DFT results

[GGA-PBEsol] Sn3Ge3Se3TeS2 in Amm2 (remark: doubtful: the cell and its end members may not have kept one structure): E_mix (ref. SnGeSeTe and SnGeSeS, both Amm2) = 6.541 meV/atom